Te on O's site in alpha-quartz SiO2 [P3221] (net spin 1 μB at charge +3 and 2 μB at charge +2) was studied in r2SCAN (remark: it has rearranged away from the named sites; an unsure charge correction; one charge would lose its carrier to a band), where its mass-weighted displacement ΔQ between the charge states (+3/+2) equals 7.89 amu^½ Å and its largest displacement of an atom between the charge states (+3/+2) equals 0.57 Å.
Within PBEsol on r²SCAN+rVV10 geometries, Sc in place of Ga paired with O in place of N at the 180° domain wall on (10-10) in wurtzite GaN (the zigzag inversion boundary IDB*, charge +1, defect at (0.333, 0.667, 0) and (-0.333, 0.333, 0) of the non-polar parent's cell, one defect per 99 Å² of wall, wall moving held flat) (remark: not checked against measurements; the path didn't fully converge; uncorrected for its images' field, which can attract the wall) is found to have a highest overall climb for the wall to pass the defect (easier direction) of 3.576 eV and a highest overall climb for the wall to pass the defect (harder direction) of 3.591 eV.
The reaction [C6H15O3Si]* + Ru(tmm)(CO)3 → [C6H15O3Si]Ru(tmm)(CO)2* + CO (Ru(tmm)(CO)3 = tricarbonyl(trimethylenemethane)ruthenium) at a full inhibitor layer of trimethoxy(propyl)silane (bound by Si(nPr)(OMe)3 → SiC6H15O3* + ½ H2; 1.8 per nm²) on bare platinum(111) (1.67 nm² cell, gas at 10 Pa) was studied in transition-state theory on optB88-vdW//r²SCAN+rVV10 (remark: not checked against measurements; an unconfirmed saddle; with estimated vibrations), where its log10 of the rate constant of the reaction from the adsorbed state in s⁻¹ (250 °C) equals -4.7.
H2S/(2×1)-O/W(110) with half a monolayer of threefold-site O (coverage 0.88 per nm², intact) was studied in RPBE (remark: at best metastable, as a reacted form is lower in r2SCAN+rVV10), where its shortest bond from adsorbate S to surface W equals 2.64 Å.